Relaxed structures from a DFT study of the ligand transfer F* + TiCl4 → Cl* + TiFCl3, which hands Cl to a top Zr atom (originally bonded to 6 F) on β-ZrF4(100)

They can include metastable forms and reference structures, such as a clean host or a free molecule. Learned potentials proposed many of the starting structures, and made any amorphous part.

A slab (Cl4F128TiZr32), relaxed in r2SCAN+rVV10 with the first 54 atoms held:
165
Lattice="12.5928 0 0 3.1541 12.1914 0 0 0 32.5" pbc="T T F"
F 8.293 0.229 6.013
F 3.203 1.425 6
F 3.574 6.325 6.014
F 11.076 7.521 6
F 10.513 4.226 6.604
F 6.764 6.041 6.618
F 5.794 10.322 6.604
F 14.638 12.137 6.618
F 1.495 4.386 6.896
F 9.369 10.482 6.896
F 5.878 0.895 7.079
F 13.751 6.991 7.079
F 4.005 3.724 7.285
F 11.879 9.819 7.285
Zr 4.113 1.719 7.613
Zr 2.83 5.574 7.57
Zr 11.987 7.815 7.613
Zr 10.704 11.67 7.57
F 10.845 2.102 8.087
F 6.126 8.197 8.088
F 8.74 5.354 8.188
F 4.021 11.45 8.188
F 11.486 5.972 8.32
F 6.767 12.068 8.32
F 4.787 5.819 8.4
F 12.66 11.915 8.4
Zr 11.532 0.152 8.48
Zr 10.416 4.125 8.471
Zr 6.812 6.248 8.48
Zr 5.697 10.221 8.471
F 7.436 0.999 9.049
F 2.662 2.151 9
F 2.717 7.094 9.049
F 10.536 8.247 9.001
F 0.376 1.393 9.327
F 5.309 2.244 9.284
F 8.855 3.015 9.265
F 12.305 3.808 9.312
F 6.688 4.335 9.289
F 8.249 7.488 9.327
F 13.182 8.34 9.285
F 4.135 9.111 9.265
F 7.586 9.904 9.312
F 14.561 10.431 9.289
F 2.225 4.56 9.396
F 10.1 10.656 9.396
F 10.72 0.757 10.428
Zr 7.088 2.545 10.386
Zr 1.327 2.974 10.4
F 10.132 5.055 10.414
F 6.001 6.853 10.428
Zr 2.369 8.641 10.386
Zr 9.201 9.069 10.4
F 5.413 11.15 10.414
F 6.211 0.959 11.448
F 1.834 1.199 11.442
F 14.08 7.053 11.445
F 9.7 7.279 11.448
F 8.64 1.647 11.505
F 3.094 3.348 11.499
F 5.62 3.479 11.545
F 8.027 4.051 11.476
F 13.402 4.645 11.546
F 3.922 7.737 11.48
F 10.964 9.419 11.491
F 3.31 10.149 11.46
F 8.661 10.739 11.532
F 12.276 2.465 11.557
F 7.564 8.552 11.561
F 13.496 9.577 11.557
Zr 9.384 5.388 12.349
Zr 4.663 11.491 12.34
F 12.212 0.099 12.354
Zr 10.61 1.465 12.368
F 10.287 3.486 12.391
F 7.494 6.187 12.381
Zr 5.889 7.564 12.365
F 5.576 9.589 12.381
F 5.097 5.684 12.747
F 11.391 5.68 12.778
F 6.67 11.787 12.762
F 12.961 11.792 12.762
F 2.698 5.19 13.147
F 10.557 11.262 13.088
F 4.624 1.793 13.166
Zr 4.305 3.819 13.167
Zr 13.405 5.995 13.166
F 12.473 7.883 13.159
Zr 12.171 9.913 13.17
Zr 8.677 12.074 13.157
F 1.512 0.67 13.951
F 6.926 1.221 13.99
F 9.316 1.803 14.022
F 2.675 2.853 14.048
F 6.255 3.635 14.043
F 13.088 4.059 14.028
F 9.39 6.748 13.961
F 2.171 7.378 13.968
F 4.572 7.89 13.955
F 8.377 10.138 14.036
F 3.901 10.442 14.01
F 11.813 1.871 14.063
F 8.658 4.32 14.074
F 7.091 7.975 14.07
F 10.541 8.927 14.06
F 14.081 9.766 14.079
F 4.844 0.175 15.087
Zr 0.979 2.328 15.133
Zr 7.801 2.704 15.12
F 4.206 4.606 15.101
F 12.742 6.284 15.127
Zr 8.854 8.397 15.139
Zr 3.109 8.841 15.121
F 11.986 10.72 15.083
F 4.894 9.247 16.085
F 0.233 0.677 16.202
F 2.604 1.491 16.23
F 6.032 2.187 16.18
F 1.891 3.93 16.244
F 8.067 6.75 16.168
F 3.501 7.04 16.156
F 10.494 7.503 16.25
F 13.937 8.338 16.226
F 8.24 0.955 16.264
F 9.543 3.139 16.286
F 9.747 9.964 16.271
F 12.166 3.068 16.424
F 7.351 4.197 16.517
F 7.445 9.129 16.475
F 2.706 10.352 16.488
Zr 4.472 1.106 17.049
Zr 3.37 5.154 17.029
F 5.427 5.761 17.127
Zr 12.404 7.243 17.066
Zr 11.211 11.216 17.053
F 6.708 11.458 17.142
F 13.27 11.55 17.133
F 4.109 3.219 17.35
F 11.585 5.339 17.313
F 14.131 6.09 17.448
F 11.929 9.271 17.365
F 9.342 12.147 17.413
Zr 10.701 3.569 17.942
Zr 7.308 5.752 17.878
Zr 5.98 9.582 17.944
Zr 15.178 11.896 17.884
F 10.936 1.482 17.982
F 9.269 5.256 18.073
F 4.451 11.027 18.167
F 7.062 7.645 18.47
F 4.588 8.424 18.562
F 4.265 1.143 18.915
F 0.639 1.181 18.886
F 3.582 5.305 18.886
F 12.25 7.251 18.942
F 11.31 11.348 18.92
F 12.25 3.46 19.224
F 9.465 3.094 19.295
F 6.85 4.851 19.458
F 6.855 10.13 19.521
Cl 14.493 10.967 19.915
Ti 0.682 2.134 20.565
Cl 2.004 3.795 20.981
Cl 1.8 0.504 21.475
Cl 11.509 2.191 21.819
